First-principles data

According to r2SCAN meta-GGA, ZrCoSi (space group Pnma) (-1.5% biaxial strain in the (100) plane) has a V/N of 14.3 Å3/atom.
At the r2SCAN meta-GGA level, Sn3Pb5O8 (space group I4mm) shows a V/N of 19.7 Å3/atom.
At the PET-OMAD-S (machine-learned potential) level, SrSc2InGe (space group I4mm) shows a V/N of 25.8 Å3/atom.
According to HSE06 hybrid DFT, Li3NbS2Se2 (space group Cc) (Cc ordering, 67% unlike pairs) has a V/N of 29.4 Å3/atom.